Calculated properties

crystal	symmetry	system	functional	remark	result	measured
Zn2RhCu	P4mm	-	r2SCAN meta-GGA	-	N(E) within ~0.2 eV of E_F 0.390 states/eV per atom; average Fermi velocity 5.733 10⁵ m/s; Drude plasma energy ħω_p averaged over directions 5.666 eV; free-carrier plasma energy in the ab plane 5.660 eV; ω_p ∥ c 5.679 eV; directionally averaged resistivity–mean free path product 10.81 10⁻¹⁶ Ω m²	-
MgBi2O6	P-31m	-	r2SCAN meta-GGA	-	lowest optical-branch frequency at the BZ center (negative for an imaginary mode) 49.11 cm^-1	-
HgCd2S2Te	P3m1	-	HISS	-	cell volume per atom 28.1 Å³ per atom	-
LaSc3O6	R-3	-	PET-OMat-S (machine-learned potential)	-	bulk modulus B 127 GPa	-
KInO2	P63/mmc	-	optPBE-vdW	-	heat of formation -1.78 eV atom⁻¹	-
Ba2La4SO7	R3m	+1.5% biaxial strain in the (0001) plane	DD-RSH-CAM	-	theoretical band gap 5.70 eV	-
fluorite-type strontium fluoride	-	-	DFT (PBEsol)	-	maximum phonon frequency at Γ (simulation cell) 283.3 cm^-1	-
Ba2LuFeO6	Fm-3m	-	LC-ωPBE	not the ground state	magnetization M 0.30 μB per atom	-
SnGeSb2S5	R3m	-	r2SCAN+rVV10	-	G_VRH 14.71 GPa; Young's modulus E in the Hill approximation 37.85 GPa; C11 78.30 GPa; C12 34.01 GPa; C13 22.57 GPa; C33 21.62 GPa	-
CoS (cobalt(II) sulfide)	F-43m	-	r2SCAN meta-GGA	-	heat of formation -0.31 eV atom⁻¹	CoS (P63/mmc): formation enthalpy = -80.8 kJ/mol (298 K)
Zr2Pt2Se7Te	P3m1	-	r2SCAN meta-GGA	-	N(E) within ~0.4 eV of E_F 0.176 states/eV per atom	-
Sr2BN2H	R-3m	-	DFT-LDA	doubtful	hole effective mass (harmonic mean over directions) 5.198 m_0	-